DFT results

Pt2Pd3Rh2 in P-1, No. 2 was studied in r2SCAN meta-GGA, where its principal component of the electric field gradient at the platinum site equals -1.83 ×10²¹ V/m² and its platinum electric field gradient (EFG) asymmetry parameter equals 0.54.
Within r2SCAN meta-GGA, Ba2Sr3Ga2 in C2/m is found to have a principal component of the electric field gradient at the barium site of -8.31 ×10²¹ V/m², a barium electric field gradient (EFG) asymmetry parameter of 0.17, an abs(CQ) for Ba of 47.4 MHz, a highest NQR transition frequency for Ba of 23.8 MHz, a principal component of the electric field gradient at the gallium site of 6.43 ×10²¹ V/m² and a gallium electric field gradient (EFG) asymmetry parameter of 0.36.